[r2SCAN + T-matrix and Boltzmann transport] 3C-SiC (space group F4̄3m, no. 216), Te_C, q = +1, 1 unpaired spin, without phonon-carrier scattering (remark: this method missed its lab check on dopants that give free carriers; the defect's scattering is probably a little low; leaves out scattering by the defect's spin or reorientation; may not be converged in the phonon mesh; rough, as it's largely extrapolated to long waves): 300 K lattice thermal conductivity at a defect density of 1E21 cm-3 = 56.6 W/(m K)